Calculated properties

Formula  Space group  System  Theory  Remark  Result
MnCoPd6  P4/mmm  neutral Pd vacancy (next to 4 Mn and 8 Pd), 32-atom cell  DFT-PBEsol  -  N(E) within ~0.4 eV of EF 1.122 states/eV per atom; DOS spin polarization near EF -34.49 %; total spin moment ms of the cell 30.73 μB; maximum local spin moment 3.958 μB
AlB2-type hafnium diboride  -  Rh_Hf center, 1 in 8  MGGAC  -  N(E) within ~0.4 eV of EF 0.200 states/eV per atom
hexagonal Ca₂HfIr₃  P6₃/mmc  neutral Hf_Ir center, 36-atom cell  r²SCAN+SOC  -  N(E) within ~0.4 eV of EF 0.616 states/eV per atom
monoclinic BiSbAs₂  Pm  neutral Va_As center (next to 2 Bi and 4 Sb), 32-atom cell  DFT-r2SCAN  -  N(E) within ~0.4 eV of EF 0.199 states/eV per atom
tetragonal ZrPdIn₂  P4/mmm  neutral In_Pd center, 32-atom cell  DFT-HSE06  -  N(E) within ~0.4 eV of EF 0.325 states/eV per atom
hexagonal Ta₂CN  P6̄m2  -  DFT-HSE06  -  N(E) within ~0.4 eV of EF 0.420 states/eV per atom
tetragonal dinickel boride  I4/mcm  -  BEEF-vdW  -  N(E) within ~0.4 eV of EF 0.651 states/eV per atom
rhombohedral Ba₆IrPtAu₂  R3  Hg_Au center (site 2 of 2), 25% Hg  r²SCAN+rVV10+SOC  -  N(E) within ~0.4 eV of EF 0.636 states/eV per atom
monoclinic Mg₃RhAg  C2/c  -  DFT-r2SCAN  -  N(E) within ~0.4 eV of EF 0.368 states/eV per atom
orthorhombic Mg₅PdZn₂  Fmmm  Ag_Pd center, 1 in 4  optB88-vdW  doubtful  N(E) within ~0.4 eV of EF 0.302 states/eV per atom
tetragonal La₂ScPt₄Ga₃  P4̄m2  -  DFT-r2SCAN  -  N(E) within ~0.4 eV of EF 0.644 states/eV per atom
cubic WRuGe₂  Fm3̄m  neutral Va_Ru center, 32-atom cell  DFT-r2SCAN  -  N(E) within ~0.4 eV of EF 0.929 states/eV per atom
tetragonal LaRh₄Sn₆  I4̄2m  In_Sn center (site 1 of 2), 1 in 18  rev-vdW-DF2  -  N(E) within ~0.4 eV of EF 0.412 states/eV per atom
cubic CuAuSn  F4̄3m  neutral Va_Sn center, 24-atom cell  DFT-PBEsol  doubtful  N(E) within ~0.4 eV of EF 0.375 states/eV per atom
cubic Ca₃NTe  Pm3̄m  neutral Nᵢ center, 40-atom cell  HSEsol  -  N(E) within ~0.4 eV of EF 0.231 states/eV per atom
TaSn3S2Se6  P3m1  neutral S vacancy (next to 3 Ta), 36-atom cell  r²SCAN+D3(BJ)  -  N(E) within ~0.4 eV of EF 0.191 states/eV per atom